DFT results

| Crystal | Space group | Functional | Cell volume per atom [A^3/atom] |
|---|---|---|---|
| Al₂GaHf | Fmmm | DFT-r2SCAN | 17.0 |